First-principles data

zinc blende cadmium sulfide in F4̄3m, tin incorporated on the cadmium sublattice (Sn_{Cd})
functional: DD-RSH-CAM
remark: a charge may not be stable
emission width at 300 K (hole capture at charge +1): 0.48 eV

isolated system of one neutral palladium atom and one neutral lutetium atom, lowest electronic state found, relative to the separated-atom limit
functional: scalar-relativistic ωB97M-V
remark: not checked against measurements
interaction energy (0.35 Å apart): 10822.5 eV
interaction energy (0.4 Å apart): 7388.9 eV
interaction energy (0.45 Å apart): 5135.8 eV
interaction energy (0.5 Å apart): 3598.6 eV
interaction energy (0.6 Å apart): 1904.3 eV
interaction energy (0.7 Å apart): 1078.7 eV

amorphous In-Zn-O with In:Zn = 1:3, Zn atom (neighbours O at 1.97, 1.98 and 2.01 Å; H at 1.67 Å; nearest metal Zn at 2.69 Å; 1.67 Å from the defect) at interstitial H (charge -1; as H on metal; nearest metals Zn at 1.7 Å, Zn at 1.7 Å, Zn at 2.6 Å, Zn at 2.6 Å and Zn at 2.7 Å)
functional: HSE06 on r2SCAN geometries
remark: such values missed their lab check; a learned potential made the glass; usually not the lowest form at this charge
quadrupole coupling C_Q of ⁶⁷Zn: 11.6 MHz
field-gradient asymmetry η: 0.36

Al substituting for Ni at the Σ3 (112)[11̄0] symmetric tilt grain boundary in CsCl-type NiAl, 1.24 solute atoms/nm²
functional: RPBE
remark: not checked against measurements
segregation energy from the same sort of site in bulk NiAl (negative if bound) (most stable site): -0.45 eV

cubic Cu (copper) in Fm3̄m, free-standing 0.85 nm diameter [111] nanowire, 31 atoms in one repeat length
functional: r²SCAN
share of the bulk's bonds lost in the ideal cut (bonds of up to 3.03 Å): 29 %
share of undercoordinated atoms in the ideal cut: 77 %

BHN(C(CH₃)(NCH₃))(CH₃) adsorbate on the Rh(111) slab
functional: rev-vdW-DF2
remark: this method missed its lab check; some starts fell apart, so it may be short-lived
formation energy (against BH3(g), NH3(g), CH4(g) and H2(g)): 0.58 eV

H-terminated Si(100)-(2×1), one H per dimer atom, etch step (*Si)2(*SiH)SiF + H2O(g) → (*Si)(*SiH)SiF(OH) + *SiH (H2O breaking the Si-Si back bond), A = 1.18 nm² per surface cell
functional: ωB97M-V//r2SCAN+rVV10 with a CCSD(T) cluster correction
remark: not checked against measurements
adsorption energy before reaction (negative if bound): -0.34 eV
reaction energy (from the separated reactants to the product): -0.38 eV

interstitially incorporated H₂ molecule in underdense amorphous InGaZnO₄ (density 4.75 g cm⁻³), mean of void-adjacent sites
functional: HISS
remark: a learned potential made the glass; not checked against measurements
lowest single-hop barrier (charge 0, from H2 to one H on metal and a hydroxyl): 0.43 eV

monoclinic hafnium oxide in P2₁/c, bromine incorporated on the oxygen sublattice (Br_{O}), 3-fold Hf-coordinated O site, mean distance 2.08 Å, total magnetic moment 0 μB for q = +5 and 1 μB for q = +4
functional: r²SCAN
remark: it has rearranged away from the named sites; one charge is never the lowest (negative U); an unsure charge correction; one charge would lose its carrier to a band
mass-weighted displacement ΔQ between the charge states (+5/+4): 3.63 amu^½ Å
largest displacement of an atom between the charge states (+5/+4): 0.43 Å

gas-phase reaction AsPhCl2 → AsCl2 + Ph
functional: a collision-limit estimate on CCSD(T)//PBE0-D3(BJ)
remark: not checked against measurements
log10 of an upper bound on the high-pressure rate constant in s⁻¹ (200 °C): -14.2
log10 of an upper bound on the high-pressure rate constant in s⁻¹ (300 °C): -8.4
log10 of an upper bound on the high-pressure rate constant in s⁻¹ (400 °C): -4.3

freestanding ZrO₂ membrane with (110) faces and 6 cation layers, derived from the tetragonal P42/nmc polymorph, top and bottom surfaces each with 1 × (3 O removed, 2 N put in their place) per 26 Å² in-plane cell, indices in the 3.6 × 3.6 × 5.2 Å basis
functional: one-shot HSE06 on r2SCAN+rVV10 orbitals and geometries
remark: this method missed its lab check; it may have no barrier to the lower form; only metastable; the k-mesh can miss a band edge
ionisation energy (from the bulk band edge, face with the higher vacuum level): 9.00 eV
ionisation energy (from the bulk band edge, face with the lower vacuum level): 7.29 eV

the reaction Mo(PhEt)2* → Mo(cyclo[C(CHCH3)CHCHCHCHCH])(PhEt)* + H* on Mo(110) precovered with 4.6 CN per nm², 1.75 nm² cell, PhEt: ethylbenzene
functional: optB88-vdW//rev-vdW-DF2
remark: the same calculation in rev-vdW-DF2 missed its lab check on clean surfaces' barriers; any barrier to entering the layer is left out
energy of the transition state relative to the gas-phase reactant: -1.11 eV

methylated amorphous SiO2 (a model of SiOCH), with 2.8 Si-CH3 and 1.4 OH per nm², (dimethylamino)trimethylsilane adsorbed, 1.45 nm² cell
functional: r2SCAN+rVV10
remark: one patch of a glass that a learned potential made; the slab may have a lower form
shortest distance from the molecule's N to the surface's H: 1.68 Å
net Bader charge of the adsorbed molecule: 0.08 e

OH-terminated amorphous Al₂O₃ (7.2 OH nm⁻²), trimethylaluminium adsorbed on a full inhibitor layer of aniline (bound by aniline + OH* → C6H6N* + H2O; 4.5 per nm²), less one molecule per cell,, slab cell with a surface area of 1.11 nm²
functional: transition-state theory on optB88-vdW//r2SCAN+rVV10
remark: not checked against measurements; one patch of a glass that a learned potential made; the slab has a lower form; with estimated vibrations
Arrhenius activation energy of molecular desorption (250 °C): 0.96 eV
log10 of the rate constant of molecular desorption in s⁻¹ (150 °C): 4.4
log10 of the rate constant of molecular desorption in s⁻¹ (250 °C): 6.6
log10 of the rate constant of molecular desorption in s⁻¹ (350 °C): 8.1

gaseous Ga(MeCp), name: (methylcyclopentadienyl)gallium
functional: binary-encounter-Bethe (BEB) theory on Hartree-Fock orbitals with an ωB97M-V threshold
remark: not checked against measurements
total electron-impact ionization cross section at 10 eV: 0.868 Å²
total electron-impact ionization cross section at 12 eV: 2.12 Å²
total electron-impact ionization cross section at 15 eV: 3.81 Å²
total electron-impact ionization cross section at 20 eV: 7.23 Å²
total electron-impact ionization cross section at 30 eV: 12.1 Å²
total electron-impact ionization cross section at 50 eV: 16.1 Å²

beta-gallium oxide, Sbᵢ diffusion, path: the lowest for long-range travel along one line, charge +3
functional: HSE
remark: a rival form or path lies close; not checked against measurements
lowest principal value of the saddle's elastic dipole less the ground state's orientation average (positive if it expands the crystal): -3.0 eV
middle principal value of the saddle's elastic dipole less the ground state's orientation average (positive if it expands the crystal): 11.8 eV
highest principal value of the saddle's elastic dipole less the ground state's orientation average (positive if it expands the crystal): 20.1 eV